DFT results

HNMe2 adsorbed on fluorinated monoclinic HfO2(-111), with 18.3 F per nm², coverage 0.76 per nm², intact by r2SCAN+rVV10 (remark: the surface is metastable, as it has a lower form; a bond of the surface opens) → deformation energy of the substrate 0.74 eV, adsorbate deformation energy 0.08 eV, E$_{int}$ between the deformed adsorbate and surface -2.25 eV, nonlocal vdW term of the adsorption energy -0.37 eV
NH on low-cristobalite SiO$_2$(101) with OSiMe3 and OH densities of 2.4 and 2.4 per nm², respectively, associative (non-dissociative) adsorption at 0.61 nm⁻² by r2SCAN+rVV10 (remark: one of several forms of this termination; at best metastable, as a reacted form is lower in r2SCAN+rVV10) → deformation energy of the substrate 0.10 eV, adsorbate deformation energy 0.00 eV, E$_{int}$ between the deformed adsorbate and surface -0.54 eV, nonlocal vdW term of the adsorption energy -0.13 eV, zero-point vibrational energy difference upon adsorption 0.07 eV, harmonic wavenumber of the highest-frequency adsorbate mode 3309 cm⁻¹
CO adsorbed on Si(111)-(1×1)-Cl with monolayer Cl termination of the top Si atoms, associative (non-dissociative) adsorption at 0.87 nm⁻² by r2SCAN+rVV10 → deformation energy of the substrate 0.00 eV, adsorbate deformation energy 0.00 eV, E$_{int}$ between the deformed adsorbate and surface -0.09 eV, nonlocal vdW term of the adsorption energy -0.06 eV, zero-point vibrational energy difference upon adsorption 0.01 eV, harmonic wavenumber of the highest-frequency adsorbate mode 2191 cm⁻¹
Cr(CO)$_6$ on an a-Al$_2$O$_3$ surface with an OH density of 7.2 nm⁻², associative (non-dissociative) adsorption at 0.90 nm⁻² by r2SCAN+rVV10 (remark: one small patch, and a learned potential made the glass; the surface is metastable, as it has a lower form; a bond of the surface opens) → deformation energy of the substrate 0.04 eV, adsorbate deformation energy 0.03 eV, E$_{int}$ between the deformed adsorbate and surface -0.87 eV, nonlocal vdW term of the adsorption energy -0.43 eV
O3 adsorbed on Si0.5Ge0.5(100)-(2×1), with one Cl on each dimer atom, coverage 0.82 per nm², intact by r2SCAN+rVV10 (remark: one random arrangement of the alloy; at best metastable, as a reacted form is lower in r2SCAN+rVV10; a bond of the surface opens) → deformation energy of the substrate 2.67 eV, adsorbate deformation energy 2.06 eV, E$_{int}$ between the deformed adsorbate and surface -6.25 eV, nonlocal vdW term of the adsorption energy -0.25 eV, zero-point vibrational energy difference upon adsorption 0.06 eV, harmonic wavenumber of the highest-frequency adsorbate mode 887 cm⁻¹
Si(OEt)4 adsorbed on TiN(111), with a full layer of O in the places of the next N, coverage 0.68 per nm², intact by r2SCAN+rVV10 (remark: an idealized termination; a bond of the surface opens) → deformation energy of the substrate 1.65 eV, adsorbate deformation energy 0.55 eV, E$_{int}$ between the deformed adsorbate and surface -3.97 eV, nonlocal vdW term of the adsorption energy -0.71 eV